We ran PBEsol on r2SCAN geometries on V_W in a-W2C (sample mean, one value per site) (remark: not checked against measurements; a learned potential made the glass; sites were chosen for an easy hop of the host's atom) and found that its migration barrier for a neighbouring W atom jumping into the vacancy is 0.78 eV. We ran RPBE on r2SCAN geometries on V_W in a-WSi2 (sample mean, one value per site) (remark: not checked against measurements; a learned potential made the glass; sites were chosen for an easy hop of the host's atom) and found that its migration barrier for a neighbouring W atom jumping into the vacancy is 2.24 eV. When V_W in a-W50Si20N30 (sample mean, one value per site) is calculated with PBEsol on r2SCAN geometries (remark: not checked against measurements; a learned potential made the glass; sites were chosen for an easy hop of the host's atom), the migration barrier for a neighbouring W atom jumping into the vacancy is 1.26 eV. We ran RPBE on r2SCAN geometries on a vacancy of W in amorphous W4N (mean over sites) (remark: not checked against measurements; a learned potential made the glass; sites were chosen for an easy hop of the host's atom) and found that its migration barrier for a neighbouring W atom jumping into the vacancy is 0.74 eV. We ran r²SCAN on V_W in a-W2N (sample mean, one value per site) (remark: not checked against measurements; a learned potential made the glass; sites were chosen for an easy hop of the host's atom) and found that its migration barrier for a neighbouring W atom jumping into the vacancy is 1.69 eV.